Calculated properties

compound & space group & theory & remark & largest local moment [Bohr magnetons] & saturation magnetisation μ_0M_s [T] & min(E$_{non}$-FM) − E$_{FM}$ [meV per magnetic atom] \\
\hline
trigonal FeZrCl$_6$ & P-31c, #163 & r2SCAN+U+rVV10 & the magnetic order is undecided & 3.61 & 0.00 & 0.0 \\